DFT results

When a single Co adatom on the Cu_0.75Ta_0.25 top layer of Cu(111) is calculated with r2SCAN+rVV10 (remark: the adatom is metastable, as it's lower once it enters or rearranges the surface; functionals disagree on its spin; the added element's arrangement is assumed), the energy change on exchange with a surface atom is -1.116 eV.

When Sn/Rh(110) (single adatom) is calculated with DFT-PBEsol, the energy change on exchange with a surface atom is 0.479 eV.